crystal, space group, theory, result
CrCmTeO6, P-31c, r2SCAN+U, total magnetization 4 μB per formula unit; volume magnetization μ_0M 0.40 T
tetragonal CeCm(PO4)2, I-4m2, r2SCAN+U, total magnetization 6 μB per formula unit; volume magnetization μ_0M 0.44 T
cubic Sr2NiCmO6, Fm-3m, r2SCAN+U, total magnetization 6 μB per formula unit; volume magnetization μ_0M 0.53 T
Cs3CmF6, P21/c, DFT-r2SCAN, total magnetization 7 μB per formula unit; volume magnetization μ_0M 0.33 T
CmCoH4, Cmcm, DFT-r2SCAN, total magnetization 0.00 μB per formula unit
tetragonal BaFe2CmO5, P4/mmm, r2SCAN+U, total magnetization 0.00 μB per formula unit
rhombohedral YbCmO4, R-3m, DFT-r2SCAN, total magnetization 4 μB per formula unit; volume magnetization μ_0M 0.62 T; spin polarization P at the Fermi energy 100 %
orthorhombic YCmSe3, Cmcm, r2SCAN+rVV10, total magnetization 0.00 μB per formula unit
hexagonal Cm2Cu2I, P-6m2, r2SCAN+rVV10, total magnetization 0.00 μB per formula unit
monoclinic Li3Cm(BO3)2, P2_1/c, DFT-r2SCAN, total magnetization 0.00 μB per formula unit
tetragonal CaCuCmO3Cl, P4/nmm, DFT-r2SCAN, total magnetization 0.00 μB per formula unit
trigonal FeCmTeO6, P-31c, r2SCAN+U, total magnetization 2 μB per formula unit; volume magnetization μ_0M 0.20 T
monoclinic CrCmO4Cl, C2/m, DFT-r2SCAN, total magnetization 0.00 μB per formula unit
monoclinic Mn3Cm2Sb3O14, C2/m, r2SCAN+U, total magnetization 8 μB per formula unit; volume magnetization μ_0M 0.34 T
orthorhombic CmWN3, Ama2, DFT-r2SCAN, total magnetization 0.00 μB per formula unit
orthorhombic CmSeI, Pmmn, r2SCAN+rVV10, total magnetization 0.00 μB per formula unit
CmIr2P2, P4/nmm, DFT-r2SCAN, total magnetization 0.00 μB per formula unit
monoclinic Ra2Ag5CmS6, C2/m, DFT-r2SCAN, total magnetization 0.00 μB per formula unit
CmS, Fm-3m, DFT-r2SCAN, total magnetization 0.00 μB per formula unit
hexagonal CmCd3P3, P6_3/mmc, DFT-r2SCAN, total magnetization 0.00 μB per formula unit
hexagonal CmHAt2, P6_3/mmc, r2SCAN+rVV10, total magnetization 0.00 μB per formula unit
orthorhombic CsCuCm2S4, Cmcm, r2SCAN+rVV10, total magnetization 0.00 μB per formula unit
monoclinic Bi3CmS6, P2_1/m, r2SCAN+rVV10, total magnetization 0.00 μB per formula unit
triclinic SrEuCmNbO6, P-1, DFT-r2SCAN, total magnetization 7 μB per formula unit; volume magnetization μ_0M 0.56 T